DFT results

According to LDA, HfSSe in P3m1 (remark: doubtful: it includes the strain energy of another functional's geometry) has a formation energy of -1.51 eV/atom.

At the PBE level, a slab model of the (110) surface of HfZrZn (~9 Å thick, outermost Zn replaced by Cd) shows a density of states within about 0.2 eV of the Fermi level of 0.933 states/eV per atom.